{"compound": "thermal ALD of Ru on Ru(0001) from Ru(PhEt)(chd), then O3, then H2", "system": "doses: 10 Pa for 2 s then 100 Pa for 10 s then 100 Pa for 10 s, with 5 s purges, PhEt: ethylbenzene, chd: 1,3-cyclohexadiene", "method": "a mean-field microkinetic model on r2SCAN+rVV10//rev-vdW-DF2 (worse than guessing on published processes)", "remark": "this model missed its lab check; the model has no sink for the precursor's carbon, so any that stays limits growth", "lower limit of the ALD temperature window (scanned from 50 to 400 °C) [°C]": 200}